compound & system & theory & remark & result \\
\hline
bilayer of GaSe-type GaInS2 (S-Ga-In-S from the bottom) on ZrS2 in AbC AbbA stacking & sites lettered from the bottom, anions in capitals, strained to a common lattice & optB86b-vdW & not checked against measurements & vdW gap d_vdW (atomic plane to atomic plane) 2.964 angstrom; electrostatic potential difference (vacuum above minus vacuum below) -360.8 mV; rigid-layer shear (C) mode frequency 19.3 cm⁻¹; interlayer breathing frequency ω_LB in the rigid-layer model 34.2 cm⁻¹ \\
untwisted (0°) GaSe bilayer with AbbA BccB interlayer registry & at +4% biaxial strain, sites lettered from the bottom, anions in capitals & optB86b-vdW & not checked against measurements; sensitive to the choice of valence shells & vdW gap d_vdW (atomic plane to atomic plane) 3.121 angstrom \\
AbA BcB-stacked Janus bilayer WSSe (Se-W-S/S-W-Se) & at -4% biaxial strain, sites lettered from the bottom, anions in capitals & DFT (LDA) & not checked against measurements & vdW gap d_vdW (atomic plane to atomic plane) 2.957 angstrom; electrostatic potential difference (vacuum above minus vacuum below) -77.8 mV; rigid-layer shear (C) mode frequency 17.7 cm⁻¹; interlayer breathing frequency ω_LB in the rigid-layer model 26.5 cm⁻¹; energy separation of the two uppermost valence bands at the K point 82 meV; V_top − V_bottom (mean electrostatic potential at each layer's atoms) -74.8 mV \\
a bilayer of α-In2Se3-type In2S3 (fourfold side down) on α-In2Se3-type In2S3 (fourfold side up) in AcBbA BcCaB stacking & under a vertical pressure of 4 GPa, sites lettered from the bottom, anions in capitals & DFT (LDA) & not checked against measurements; a layer's own planes slip at some shifts, so it may keep its form only by symmetry & vdW gap d_vdW (atomic plane to atomic plane) 2.431 angstrom; electrostatic potential difference (vacuum above minus vacuum below) 17.2 mV; rigid-layer shear (C) mode frequency 27.5 cm⁻¹; interlayer breathing frequency ω_LB in the rigid-layer model 46.3 cm⁻¹; V_top − V_bottom (mean electrostatic potential at each layer's atoms) 19.1 mV \\
a bilayer of ZrSSe (Se-Zr-S from the bottom) on ZrS2 in AbC AcB stacking & sites lettered from the bottom, anions in capitals, strained to a common lattice & r2SCAN+rVV10 & not checked against measurements & vdW gap d_vdW (atomic plane to atomic plane) 3.118 angstrom; electrostatic potential difference (vacuum above minus vacuum below) 98.0 mV; rigid-layer shear (C) mode frequency 16.0 cm⁻¹; interlayer breathing frequency ω_LB in the rigid-layer model 36.6 cm⁻¹; 2D electron density lost by the bottom layer to the top layer -1.36 ×10¹² cm⁻² \\
bilayer of H-WSeTe (Se-W-Te from the bottom) in AbA BaB stacking & sites lettered from the bottom, anions in capitals & DFT (LDA) & not checked against measurements & vdW gap d_vdW (atomic plane to atomic plane) 3.171 angstrom; electrostatic potential difference (vacuum above minus vacuum below) 1238.4 mV; rigid-layer shear (C) mode frequency 17.8 cm⁻¹; interlayer breathing frequency ω_LB in the rigid-layer model 26.8 cm⁻¹ \\
PtSSe/PtS2 van der Waals bilayer in AbC AbC stacking, upper PtSSe layer with Se facing PtS2, S facing vacuum and Pt in between & sites lettered from the bottom, anions in capitals, strained to a common lattice & DFT (LDA) & not checked against measurements & vdW gap d_vdW (atomic plane to atomic plane) 2.352 angstrom; electrostatic potential difference (vacuum above minus vacuum below) -405.0 mV; rigid-layer shear (C) mode frequency 36.3 cm⁻¹; interlayer breathing frequency ω_LB in the rigid-layer model 32.9 cm⁻¹ \\
parallel bilayer ZnI2 (CdI2 prototype) in the eclipsed AA stacking AbC AbC & sites lettered from the bottom, anions in capitals & r2SCAN+rVV10 & - & vdW gap d_vdW (atomic plane to atomic plane) 3.580 angstrom; interlayer breathing frequency ω_LB in the rigid-layer model 23.5 cm⁻¹ \\
bilayer of H-MoSeTe (Se-Mo-Te from the bottom) on H-MoSeTe (Te-Mo-Se from the bottom) in AbA BaB stacking & sites lettered from the bottom, anions in capitals & r2SCAN+rVV10 & not checked against measurements & vdW gap d_vdW (atomic plane to atomic plane) 3.211 angstrom; rigid-layer shear (C) mode frequency 14.9 cm⁻¹; interlayer breathing frequency ω_LB in the rigid-layer model 28.3 cm⁻¹ \\
untwisted (0°) GaS bilayer with AbbA BccB interlayer registry & at -2% biaxial strain, sites lettered from the bottom, anions in capitals & r2SCAN+rVV10 & not checked against measurements & vdW gap d_vdW (atomic plane to atomic plane) 3.219 angstrom; electrostatic potential difference (vacuum above minus vacuum below) -12.3 mV; rigid-layer shear (C) mode frequency 15.3 cm⁻¹; interlayer breathing frequency ω_LB in the rigid-layer model 29.4 cm⁻¹; V_top − V_bottom (mean electrostatic potential at each layer's atoms) -12.3 mV; 2D electron density lost by the bottom layer to the top layer 0.50 ×10¹² cm⁻² \\
bilayer of SnSSe (S-Sn-Se from the bottom) in AbC AcB stacking & sites lettered from the bottom, anions in capitals & DFT (LDA) & not checked against measurements & vdW gap d_vdW (atomic plane to atomic plane) 2.807 angstrom; electrostatic potential difference (vacuum above minus vacuum below) 505.9 mV; rigid-layer shear (C) mode frequency 19.6 cm⁻¹; interlayer breathing frequency ω_LB in the rigid-layer model 31.8 cm⁻¹ \\
a bilayer of BiTeCl (Cl-Bi-Te from the bottom) on BiTeCl (Te-Bi-Cl from the bottom) in AbC AbC stacking & sites lettered from the bottom, anions in capitals & DFT (LDA) & not checked against measurements & vdW gap d_vdW (atomic plane to atomic plane) 2.551 angstrom; rigid-layer shear (C) mode frequency 14.7 cm⁻¹; interlayer breathing frequency ω_LB in the rigid-layer model 23.4 cm⁻¹ \\